DFT results

According to r2SCAN+rVV10, Co1 La1 Pd1 Sb2 (space group No. 129) has a cell volume per atom of 21 Å^3/atom. At the GGA-PBEsol level, the point defect W_Ni in Fe1 Ni1 Pt2 (space group No. 123) (on 1 of 8 sublattice sites) shows an electronic density of states near the Fermi level (within about 0.4 eV) of 0.965 states/eV per atom, an electron spin polarization in an energy window around E_F of -52.31 %, a net spin magnetization integrated over the cell of 34.07 μB and a highest spin moment of any atom of 3.147 μB. At the WC level, the point defect Cl_S (next to 4 Mg) in Cd3 Mg3 S2 Se4 (space group No. 156) (on 1 of 8 sublattice sites) (remark: doubtful: it includes the strain energy of another functional's geometry) shows a substitution energy of 1.0 eV. At the r2SCAN+D3(BJ) level, the point defect Vac_Ti (q = 0) in Ge3 O8 Ti1 (space group No. 10) (48-atom cell, μ_i = μ_i(pure element)) shows a formation enthalpy of 16.2 eV. At the r²SCAN level, La1 O3 Y1 (space group No. 148) shows a D_calc of 5.716 g/cm^3, a mean nearest-neighbour (NN) spacing of 2.279 Å, an a of 5.985 Å, a c of 15.50 Å and an average nearest-neighbor distance around Y (CN = 6) of 2.298 Å. According to SevenNet-0 (machine-learned potential), Al1 Co1 Hf1 Ir1 (space group No. 119) has a cell volume per atom of 15 Å^3/atom. At the DFT-LDA level, the point defect Vac_Ge (q = 0) in Ca2 Ge1 Si1 Zn2 (space group No. 187) (24-atom cell, μ_i = μ_i(pure element)) (remark: doubtful: it includes the strain energy of another functional's geometry) shows a formation enthalpy of 2.4 eV. According to DFT-LDA, CoPdNi3 (space group R3m) (remark: doubtful: it includes the strain energy of another functional's geometry) has a formation energy from the elements of 0.1 eV/atom. At the MS-B86bl level, the point defect Hf_La in Ga2 La1 Sc1 (space group No. 123) (on 1 of 8 sublattice sites) shows an electronic density of states near the Fermi level (within about 0.4 eV) of 0.611 states/eV per atom. At the r2SCAN+D3(BJ)+SOC level, the point defect Te_Sb (site 2 of 2) in As1 La4 P1 Sb2 (space group No. 10) (on 1 of 8 sublattice sites) shows an electronic density of states near the Fermi level (within about 0.4 eV) of 0.151 states/eV per atom. At the r²SCAN level, the point defect Cr_Ni (q = 0) (next to 4 Cr and 8 Ni) in Cr1 Fe1 Ni6 (space group No. 123) (32-atom cell, μ_i = μ_i(pure element)) (remark: doubtful) shows a formation enthalpy of 0.0 eV. According to r²SCAN, alpha-K2Bi8Se13 has an a of 4.190 Å, a lattice parameter b of 12.29 Å and a c of 13.90 Å. According to HSE, Al1 In3 N5 Sc1(100) (space group No. 44) (film 6.9 angstroms in thickness) has a calculated minimum direct energy gap of 1.673 eV. According to r2SCAN+D3(BJ), the point defect Vac_Hf (q = 0) in Hf1 S3 Se3 Sn2 (space group No. 146) (periodic cell with 36 atoms) has a mean outward relaxation of the nearest neighbours around the defect of -0.023 Å and a maximum displacement of a host atom from its unrelaxed position of 0.078 Å. At the HISS level, Ag2 Ge1 Hg1 S1 Se3(010) (space group No. 8) (film 16.6 angstroms in thickness) shows a calculated minimum direct energy gap of 1.748 eV. According to HSE, a (101)-oriented slab of Au1 Fe2 Zr3 (about 9 Å thick, orientation given in the ordered crystal's axes, with cobalt in place of the outermost iron) has a net magnetization of 0.2 μB per atom. According to OFR2, the point defect Vac_Sr (q = 0) in Cu1 Ga1 N1 Sr1 (space group No. 129) (periodic cell with 32 atoms) has an electronic density of states near the Fermi level (within about 0.4 eV) of 0.245 states/eV per atom. According to GGA-PBEsol, Ga2 In3 N5 (space group No. 8) has an a of 5.864 Å, a lattice parameter b of 3.385 Å and a c of 14.07 Å. According to HSE12s, Cu2 O1(100) (space group No. 63) (film 3.7 angstroms in thickness) has an ionisation energy of 6.1 eV. When Cu2 O1 (Pn-3m) is measured, the ionisation energy is 5.4 eV. According to r2SCAN+SOC, MgLa3In12 (space group P4/mmm) has an electronic density of states near the Fermi level (within about 0.4 eV) of 0.408 states/eV per atom. According to SOGGA11, the point defect S_Sb in Au2 Ca2 P1 Sb1 (space group No. 156) (on 1 of 9 sublattice sites) has an electronic density of states near the Fermi level (within about 0.4 eV) of 0.306 states/eV per atom. According to r²SCAN, the point defect Y_Sc in N4 Sc1 Zr4 (space group No. 87) (on 1 of 4 sublattice sites) has a substitution energy of 0.5 eV. According to GGA-PBEsol, As1 Ru6 Ti5(001) (space group No. 71) (film 6.4 angstroms in thickness) has an electron work function of 4.7 eV. According to WC, Co2 Ni1 Ru2 Si10 (space group No. 12) (remark: doubtful: it includes the strain energy of another functional's geometry) has a formation energy from the elements of -0.4 eV/atom. At the r2SCAN+rVV10 level, Al4 Co3 Cu1(110) (space group No. 10) (film 6.9 angstroms in thickness) shows a surface energy γ of 2.2 J m⁻². At the HISS+SOC level, the (010) surface of CuGe2As3 (space group Imm2) (17.7 Å film) shows an electron work function of 4.8 eV. According to r²SCAN, Ag1 Se1 Y2 (space group No. 63) has an a of 4.025 Å, a lattice parameter b of 23.24 Å, a c of 4.192 Å, a D_calc of 6.178 g/cm^3, a mean nearest-neighbour (NN) spacing of 2.872 Å and a closest atom–atom distance of 2.871 Å. At the GGA-PBEsol level, Cr7 V1 (space group No. 139) shows an electronic density of states near the Fermi level (within about 0.2 eV) of 0.599 states/eV per atom, a polycrystalline shear modulus in the Voigt-Reuss-Hill approximation of 126.0 GPa, a Young's modulus (Voigt–Reuss–Hill average) of 327.5 GPa, a single-crystal elastic constant C11 of 429.7 GPa, a single-crystal elastic constant C12 of 241.0 GPa and a single-crystal elastic constant C13 of 147.6 GPa. At the AM05 level, Co1 Sc1 Si2 Ti1 (space group No. 12) shows an electronic density of states near the Fermi level (within about 0.4 eV) of 0.671 states/eV per atom. According to r²SCAN, K2AuBr5 (space group C2/m) has a formation energy from the elements of -1.2 eV/atom. According to r²SCAN, the point defect Vac_Au (q = 0) (9-fold site) in Au6 Ga2 Sr1 (space group No. 12) (36-atom cell, μ_i = μ_i(pure element)) has a formation enthalpy of 0.6 eV. At the r²SCAN level, Al3 Ga2 O8(110) (space group No. 12) (film 14.5 angstroms in thickness) shows an electronic density of states near the Fermi level (within about 0.2 eV) of 0.443 states/eV per atom.